Computed values

[constrained RPA (on r2SCAN's bands without spin)] VTl₂Br₄F₂ (space group I4/mmm): energy needed to transfer an electron from one ion to another, normalized by its orbitals' broadening from hopping = 6.13, cRPA U/W ratio of the frontier d bands = 4.53, U_cRPA (frontier d bands) = 2.6 eV